Calculated properties

When a neutral As-on-In antisite in CuPt-ordered InGaAs2 (R3m) (28-atom cell, from the pure elements) is calculated with PBEsol (remark: doubtful), the energy of formation is 1.32 eV.